Simulation summary

1. monoclinic Hf3Si3N8 in C2, substitutional Ga on the Si site (site 2 of 2), 1 out of 6: MACE-MPA-0 (machine-learned potential) substitutional energy 1.17 eV
2. rhombohedral Cu3NbSeTe3 in R3m, substitutional Sb on the Se site, 1 out of 4: DFT (PBEsol) substitutional energy 1.84 eV
3. orthorhombic YRhPtSi2 in Cmme, substitutional Lu on the Y site, 1 out of 6: DFT (r2SCAN) substitutional energy 0.37 eV
4. bcc W, Na substitutional, 1 out of 32: DFT (r2SCAN) substitutional energy 3.87 eV